First-principles data

Formula; Symmetry; Case; Theory; Remark; Result
AlAg3; C2/c; -; N12; -; density of states N(E) averaged over approximately E_F ± 0.4 eV 0.290 states/eV per atom
Nb2PdSe6; C2/m; -; hybrid DFT (HSE06); -; density of states N(E) averaged over approximately E_F ± 0.4 eV 0.127 states/eV per atom
LaCu2GeSi; I4mm; -; DFT (r2SCAN); -; density of states N(E) averaged over approximately E_F ± 0.4 eV 0.270 states/eV per atom
V3MoSe8; Pm; -; DFT (r2SCAN); -; "density of states N(E) averaged over approximately E_F ± 0.4 eV 0.279 states/eV per atom; spin polarisation near the Fermi level -14.31 %; maximum spin magnetic moment on a single atom 1.105 μ_B"
InZnLaCa; F-43m; -; DFT (r2SCAN); -; density of states N(E) averaged over approximately E_F ± 0.4 eV 0.538 states/eV per atom
L12 Ir3Ti; -; Ni_Ir, 1 out of 24; DFT-PBEsol; -; density of states N(E) averaged over approximately E_F ± 0.4 eV 0.719 states/eV per atom
Al; P31m; In substituting for Al (site 1 of 4), 1 in 54; DFT-PBEsol; doubtful; density of states N(E) averaged over approximately E_F ± 0.4 eV 0.460 states/eV per atom
PdRhLaSi2; I-4m2; Rh_Si^0, supercell of 25 atoms; r2SCAN+SOC; -; density of states N(E) averaged over approximately E_F ± 0.4 eV 0.633 states/eV per atom
Nb4W2SiGe3; Amm2; -; vdW-DF3-opt1; -; "density of states N(E) averaged over approximately E_F ± 0.4 eV 0.613 states/eV per atom; excess enthalpy over a mechanical mixture of P4/mbm Nb2WSi2 and P4/mbm Nb2WGe2 0.233 meV atom⁻¹"
Y8SiSe3S4; R-3m; v_S^0 (site 1 of 2), supercell of 32 atoms; DFT-PBEsol; -; density of states N(E) averaged over approximately E_F ± 0.4 eV 0.387 states/eV per atom
Rh2ZnIn2; P4/mbm; neutral Zn-on-In antisite, 30-atom cell; rev-vdW-DF2; -; density of states N(E) averaged over approximately E_F ± 0.4 eV 0.401 states/eV per atom
PdMnTe; R3m; Cd_Mn, 1 out of 8; vdW-DF2; -; "density of states N(E) averaged over approximately E_F ± 0.4 eV 0.375 states/eV per atom; spin polarisation near the Fermi level -18.10 %; net spin magnetisation per cell 4.838 μ_B; maximum spin magnetic moment on a single atom 4.005 μ_B"
Mg5In6Ga; Immm; Cd substituting for Mg (site 3 of 3), 20% Cd; DFT (r2SCAN); -; density of states N(E) averaged over approximately E_F ± 0.4 eV 0.368 states/eV per atom
Al2Ag3Sc; P63/mmc; Hf_Sc, 1 out of 6; hybrid DFT (HSE06); -; density of states N(E) averaged over approximately E_F ± 0.4 eV 0.343 states/eV per atom
AlNi4PdP; P4/mmm; Ge_Al, 1 out of 4; HISS; -; density of states N(E) averaged over approximately E_F ± 0.4 eV 0.194 states/eV per atom
ordered ScAl1.5In0.5Te4; C2/m; -; BEEF-vdW; -; density of states N(E) averaged over approximately E_F ± 0.4 eV 0.392 states/eV per atom